Calculated properties

| Compound | Symmetry | Case | Method | Result |
|---|---|---|---|---|
| SnNiTe₄ | P2/m | - | r2SCAN+rVV10 | unscreened Drude ħω_p 3.49 eV; unscreened plasma energy (minimum over polarisation directions) 2.69 eV; energy of the lowest-lying plasmon 16.88 eV; plasmonic FOM (−Re ε/Im ε) at 633 nm 0.26; opaque-surface solar absorptance α_sol 39 %; daylight transmittance of a 10 nm film 24 % |
| Hf2GaGe3 | Amm2 | - | r²SCAN | computed Eg^SOC 0.00 eV |
| Sn₂Ga₂Au₇Ca | Cmmm | - | r²SCAN | ρλ product along the least favorable axis 19.0 ×10⁻¹⁶ Ω m² |
| ScBiO₃ | R3̄ | - | r²SCAN | average Bader charge of Bi 1.91 e; average Bader charge of Sc 2.09 e; average Bader charge of O -1.33 e |
| BiK₇O₂ | Cmmm | - | r2SCAN+rVV10 | atomic volume 30.5 Å³/atom |
| Al₂InBiSe₆ | C2/c | - | r2SCAN+rVV10 shifted to the HSE06 gap | computed E_onset − Eg 0.45 eV; direct absorption onset at α = 10 μm⁻¹ 2.31 eV; direct contribution to the absorption coefficient at 589 nm 1.2 per μm; ideal solar cell efficiency η (thickness L = 0.5 μm, direct absorption) 15.4 % |
| SnAu₄Sr | F4̄3m | - | r²SCAN | K0 93 GPa |
| Rh₃MgCa₂As₄ | P4̄m2 | - | r²SCAN | K0 103 GPa |
| Hf4AuInN2 | P-6m2 | - | r²SCAN | ħω_p 3.68 eV; rms band velocity at the Fermi level 5.33 ×10⁵ m/s; bulk resistivity × electron mean free path 20.3 ×10⁻¹⁶ Ω m²; minimum plasma energy ħω_p 2.43 eV; ωp,max 4.16 eV; figure of merit ρλ along the optimal transport axis 16.0 ×10⁻¹⁶ Ω m² |
| Mo₂P₄O₁₅ | P2₁ | - | r2SCAN+U shifted to the HSE06 gap | direct absorption onset at α = 1 μm⁻¹ 3.31 eV; computed E_onset − Eg 0.01 eV; direct absorption onset at α = 10 μm⁻¹ 4.82 eV; direct contribution to the absorption coefficient at 589 nm 0.00 per μm; ideal solar cell efficiency η (thickness L = 0.5 μm, direct absorption) 1.2 % |
| La2Ir4AuGe3 | P-4m2 | - | r²SCAN | 11 component of the elastic stiffness tensor in Voigt notation 205 GPa; 12 component of the elastic stiffness tensor in Voigt notation 129 GPa; 13 component of the elastic stiffness tensor in Voigt notation 138 GPa; 33 component of the elastic stiffness tensor in Voigt notation 222 GPa; 44 component of the elastic stiffness tensor in Voigt notation 40.6 GPa; 66 component of the elastic stiffness tensor in Voigt notation 54.6 GPa |
| Cu2RhSeS2 | C2/m | - | r²SCAN | nearest-neighbour Cu–S distance 2.22 angstrom; nearest-neighbour Cu–Se distance 2.35 angstrom; nearest-neighbour Rh–S distance 2.36 angstrom |
| Ba4CaF10 | I4/m | - | r²SCAN | average Bader charge of Ba 1.71 e; average Bader charge of Ca 1.72 e; average Bader charge of F -0.86 e |
| PbV₂O₁₀P₂ | P2₁/c | - | r2SCAN+U | largest sphere-integrated spin magnetic moment 0.73 μ_B; energy difference E_non-AM − EAM between the most stable non-altermagnetic and altermagnetic orders -1.3 meV per magnetic atom |
| C20H14O10Zn | P-1 | - | r2SCAN+rVV10 | E(VB) − E(VB−1) 0.00 eV |
| Al₃V₃Ti₂ | Pmmm | - | r²SCAN | average volume of titanium atoms by Bader partitioning 11.7 Å3; average volume of vanadium atoms by Bader partitioning 15.0 Å3; average volume of aluminum atoms by Bader partitioning 17.3 Å3 |
| Y₃Sb₂Se | Immm | 121Sb Mössbauer effect | r2SCAN+rVV10 | isomer shift (IS) at the Sb site relative to InSb 1.64 mm/s; Mössbauer quadrupole coupling of antimony 0.34 mm/s; electric field gradient Vzz at Sb -0.78 ×10²¹ V/m²; η of the EFG at Sb 0.45 |
| Ni₂ScY₂ | C2/m | - | r²SCAN | 11 component of the elastic stiffness tensor in Voigt notation 97.5 GPa; 12 component of the elastic stiffness tensor in Voigt notation 61.3 GPa; 13 component of the elastic stiffness tensor in Voigt notation 42.3 GPa; 22 component of the elastic stiffness tensor in Voigt notation 103 GPa; 23 component of the elastic stiffness tensor in Voigt notation 62.8 GPa; 33 component of the elastic stiffness tensor in Voigt notation 109 GPa |
| In₂CaS₄ | P4₁22 | - | r2SCAN shifted to the HSE06 gap | computed E_onset − Eg 0.08 eV; direct absorption onset at α = 10 μm⁻¹ 3.26 eV; direct contribution to the absorption coefficient at 589 nm 2.2 per μm; ideal solar cell efficiency η (thickness L = 0.5 μm, direct absorption) 21.5 % |
| AlGaRuCo | F4̄3m | - | r²SCAN | formation energy from the elements -0.45 eV per atom |
| Zr2N | P-3m1 | - | r²SCAN | modulus of the nitrogen nuclear quadrupole coupling e²Qq/h 0.148 MHz; position of the highest-frequency peak in the nitrogen NQR spectrum 0.111 MHz |
| AuGeSiP₃ | Cm | - | r²SCAN | per-atom electron population of the occupied Au(5d) states 9.5; occupied Au 5d band center relative to the Fermi level -5.34 eV; per-atom electron population of the occupied Ge(4s) states 1.3; occupied Ge 4s band center relative to the Fermi level -10.84 eV; per-atom electron population of the occupied Ge(4p) states 2.4; per-atom electron population of the occupied Si(3p) states 2.4 |
| Ba2Pd3P3 | Immm | - | r²SCAN | computed electronic band gap 0.00 eV |
| V₂MgBr₆ | C2/m | - | HSE06 | maximum absolute site-projected moment within V spheres 2.58 μ_B |